Simulation summary

Within r2SCAN+D3(BJ), Ga3BN2P2 in P3m1 is found to have a V/N of 13 Å^3/atom.